First-principles data

NdZn11 (I4_1/amd, No. 141)
functional: DFT (r2SCAN)
reflectivity (450 nm): 71 %
reflectivity (550 nm): 68 %
reflectivity (633 nm): 65 %
reflectivity (650 nm): 64 %

SrCoO3 (R-3m, No. 166)
functional: r2SCAN+U
reflectivity (450 nm): 42 %
reflectivity (550 nm): 52 %
reflectivity (633 nm): 51 %
reflectivity (650 nm): 51 %

Sc6CuAg5 (Immm, No. 71)
functional: DFT (r2SCAN)
reflectivity (450 nm): 37 %
reflectivity (550 nm): 32 %
reflectivity (633 nm): 44 %
reflectivity (650 nm): 47 %

WMo3 (Immm)
functional: DFT (r2SCAN)
reflectivity (450 nm): 60 %
reflectivity (550 nm): 58 %
reflectivity (633 nm): 59 %
reflectivity (650 nm): 58 %

NaPd6Si4 (P-6m2, No. 187)
functional: DFT (r2SCAN)
reflectivity (450 nm): 51 %
reflectivity (550 nm): 46 %
reflectivity (633 nm): 51 %
reflectivity (650 nm): 54 %

NdFe2Ge2 (I4/mmm, No. 139)
functional: DFT (r2SCAN)
reflectivity (450 nm): 40 %
reflectivity (550 nm): 44 %
reflectivity (633 nm): 48 %
reflectivity (650 nm): 49 %

ordered Hf0.5Zr0.5Pt3 (P4/mmm, No. 123)
functional: DFT (r2SCAN)
reflectivity (450 nm): 59 %
reflectivity (550 nm): 54 %
reflectivity (633 nm): 61 %
reflectivity (650 nm): 62 %

Sc2Zn5Al (Amm2, No. 38)
functional: DFT (r2SCAN)
reflectivity (450 nm): 55 %
reflectivity (550 nm): 58 %
reflectivity (633 nm): 63 %
reflectivity (650 nm): 63 %

SrZnGe2 (Cmcm, No. 63)
functional: DFT (r2SCAN)
reflectivity (450 nm): 43 %
reflectivity (550 nm): 49 %
reflectivity (633 nm): 53 %
reflectivity (650 nm): 54 %

Rh3Zn8 (C2/m, No. 12)
functional: DFT (r2SCAN)
reflectivity (450 nm): 43 %
reflectivity (550 nm): 49 %
reflectivity (633 nm): 55 %
reflectivity (650 nm): 56 %

CaRuGa2 (Pnma, No. 62)
functional: DFT (r2SCAN)
reflectivity (450 nm): 44 %
reflectivity (550 nm): 44 %
reflectivity (633 nm): 45 %
reflectivity (650 nm): 45 %

Zr2Al3 (Fdd2, No. 43)
functional: DFT (r2SCAN)
reflectivity (450 nm): 49 %
reflectivity (550 nm): 50 %
reflectivity (633 nm): 52 %
reflectivity (650 nm): 52 %

Nb3Ir (Pm-3n)
functional: DFT (r2SCAN)
reflectivity (450 nm): 62 %
reflectivity (550 nm): 65 %
reflectivity (633 nm): 65 %
reflectivity (650 nm): 66 %

Mg3Ag (P6_3cm, No. 185)
functional: DFT (r2SCAN)
reflectivity (450 nm): 81 %
reflectivity (550 nm): 80 %
reflectivity (633 nm): 77 %
reflectivity (650 nm): 76 %

La3Ag4Zn2 (C2/m)
functional: DFT (r2SCAN)
reflectivity (450 nm): 53 %
reflectivity (550 nm): 64 %
reflectivity (633 nm): 73 %
reflectivity (650 nm): 73 %

ScPt2In7 (I4/mmm, No. 139)
functional: DFT (r2SCAN)
reflectivity (450 nm): 58 %
reflectivity (550 nm): 62 %
reflectivity (633 nm): 60 %
reflectivity (650 nm): 59 %